Computed values

Q: What does HSE06 on r2SCAN geometries give for a Zn atom (bonded to 5 O; 3.92 Å from the defect) at an O vacancy holding two H (charge 0; as two H on metals; the missing O was bonded to 1 Ga and 3 Zn; nearest metals Ga at 1.6 Å, Zn at 2.1 Å, Zn at 2.2 Å, Zn at 3.0 Å and Zn at 3.5 Å) in amorphous oxide of Ga and Zn in the atomic ratio 1:5 (remark: such values missed their lab check; a learned potential made the glass; includes a lasting rearrangement of the glass)?
A: The ⁶⁷Zn C_Q is -21.5 MHz.

Task: estimate the ωB97M-V//ωB97X-D3(BJ) result for the prereaction complex for gas-phase formation of Ta(CH3)3(OH)2 and HCl from Ta(CH3)3(OH)Cl and H2O by protonolysis (singlet state) (remark: not checked against measurements).
Answer: H(298 K) − ΣH(free reactants, 298 K) -26.8 kJ mol⁻¹